First-principles data

r2SCAN meta-GGA predicts that a freestanding 3.99-nm-thick (111)-oriented thin film of CoSi₂ (Fm3̄m, #225) (conduction along [101̄] at 300 K, partitioned by atomic-sphere projection weights, slab of 39 atomic layers cleaved to leave Si 0.77 Å above the underlying Co plane on each face) has a proportion of the total ballistic conductance G_bal in atomic plane 13 from the top (a plane of silicon) of 0.7 %, a proportion of the total ballistic conductance G_bal in atomic plane 14 from the top (a plane of cobalt) of 5.5 %, a proportion of the total ballistic conductance G_bal in atomic plane 15 from the top (a plane of silicon) of 0.8 %, a proportion of the total ballistic conductance G_bal in atomic plane 16 from the top (a plane of silicon) of 0.8 %, a proportion of the total ballistic conductance G_bal in atomic plane 17 from the top (a plane of cobalt) of 5.7 % and a proportion of the total ballistic conductance G_bal in atomic plane 18 from the top (a plane of silicon) of 0.7 %.
r2SCAN meta-GGA gives a freestanding 1.04-nm-thick (100)-oriented thin film of RuAl (Pm3̄m, #221) (7 atomic layers, Al-terminated on both sides, ordered Cl adlayer of 5.6 atoms/nm² on the top surface, T = 300 K, transport along [010], projected onto atomic spheres) a G_ads/G_total (ballistic, adsorbed Cl) of 0.9 %, a proportion of the total ballistic conductance G_bal in atomic plane 1 from the top (a plane of aluminum) of 1.3 %, a proportion of the total ballistic conductance G_bal in atomic plane 2 from the top (a plane of ruthenium) of 35.4 %, a proportion of the total ballistic conductance G_bal in atomic plane 3 from the top (a plane of aluminum) of 1.1 %, a proportion of the total ballistic conductance G_bal in atomic plane 4 from the top (a plane of ruthenium) of 41.5 % and a proportion of the total ballistic conductance G_bal in atomic plane 5 from the top (a plane of aluminum) of 0.9 %.
r2SCAN meta-GGA gives a free-standing [010] nanowire (d = 0.85 nm) of TiSi (Pnma, #62) (14 atoms/cell, cell formula Ti₇Si₇, 300 K, I ∥ wire axis, site-projected within atomic spheres) (remark: magnetic here, unlike the bulk, perhaps spuriously) a ballistic conductance fraction at undercoordinated sites of 92.0 %.